DFT results

r2SCAN meta-GGA gives BiRh2Te3 (Pm) a bulk modulus B of 100 GPa.
HSEsol predicts that triclinic TlMg₅Cd₃Se₉ (P1, triclinic) has a bandgap calculated with spin–orbit coupling (SOC) of 0.84 eV, a mass density of 4.64 g/cc and an energy above the convex hull of competing phases of 56 meV per atom.